DFT results

With r²SCAN+rVV10 with HSE06 band edges, we obtain for P on S's site in RbPaS3 [Pm-3m] a trap level Et − Ev (-/0) of 0.85 eV and a trap depth Ec − Et (-/0) of 1.27 eV.

With r²SCAN with HSE06 band edges, we obtain for germanium-site arsenic (AsGe) in Sr2GeO4 [Fddd] a trap level Et − Ev (-/+) of 4.18 eV and a trap depth Ec − Et (-/+) of 1.06 eV.

With r²SCAN with HSE06 band edges, we obtain for Pr on Mg's site in MgSnN2 [I-42d] (remark: 4f levels left out) a trap level Et − Ev (0/+) of 2.15 eV and a trap depth Ec − Et (0/+) of 0.03 eV.

Calculations on an oxygen vacancy defect (VO) in anti-CdCl2-type Cs2O with hybrid DFT (HSE06) (remark: further charges may be stable) yield a trap level Et − Ev (+/2+) of 1.24 eV and a trap depth Ec − Et (+/2+) of 1.02 eV.

With hybrid DFT (HSE06), we obtain for a tin vacancy defect (VSn) in SnBa3TeS4 [Cmcm] a trap level Et − Ev (4-/2-) of 1.76 eV and a trap depth Ec − Et (4-/2-) of 1.00 eV.

With hybrid DFT (HSE06), we obtain for W on Tc's site in scheelite-type KTcO4 [I41/a] (remark: further charges may be stable) a trap level Et − Ev (-/+) of 1.95 eV and a trap depth Ec − Et (-/+) of 2.82 eV.

With DD-RSH-CAM, we obtain for oxygen-site carbon (CO) in Gd2S3-type Y2O3 [Pnma] (4c site (0.13, 0.25, 0.78)) (remark: further charges may be stable) a trap level Et − Ev (+/4+) of 3.15 eV, a trap depth Ec − Et (+/4+) of 2.23 eV, a trap level Et − Ev (0/+) of 3.64 eV, a trap depth Ec − Et (0/+) of 1.74 eV, a trap level Et − Ev (-/0) of 4.06 eV and a trap depth Ec − Et (-/0) of 1.32 eV.

Calculations on calcium-site lithium (LiCa) in TiSc2CaO6 [R3] with r²SCAN with HSE06 band edges yield a trap level Et − Ev (-/0) of 1.02 eV and a trap depth Ec − Et (-/0) of 4.19 eV.